- Mn monomer on monolayer MoSe2, before reaction with the surface: HSE06+D3(BJ)//r²SCAN+rVV10 (remark: the same calculation in r2SCAN+rVV10 missed its lab check) −E_ads, relative to the free atom (positive for stable adsorption) 0.80 eV
- Au monomer on monolayer MoTe2, before reaction with the surface: HSE06+D3(BJ)//r²SCAN+rVV10 (remark: the same calculation in r2SCAN+rVV10 missed its lab check) −E_ads, relative to the free atom (positive for stable adsorption) 1.38 eV
- a single Nb adatom on Si(100)-(2×1), with one H on each dimer atom, including any reaction with the surface: GGA-PBEsol (remark: the same calculation in r2SCAN+rVV10 missed its lab check; an atom lies within the surface; it reacts with the surface, and a lower structure may well be missing; the program warned about an electronic state) −E_ads, relative to the free atom (positive for stable adsorption) 5.39 eV
- single Sb adatom on α-cristobalite SiO2(101) with 2.4 OSiMe3 and 2.4 OH per nm², before reaction with the surface: HSE06+D3(BJ)//r²SCAN+rVV10 (remark: the same calculation in r2SCAN+rVV10 missed its lab check; an atom lies within the surface) −E_ads, relative to the free atom (positive for stable adsorption) 0.38 eV